r2SCAN+rVV10 gives a (010)-oriented surface of Ca$_{6}$Sb$_{3}$P in P2$_{1}$/c (Ca-terminated, with Ca and CaSb beneath, from the bulk band edges) an E$_{vac}$ − E$_{CBM}$ of 1.8 eV.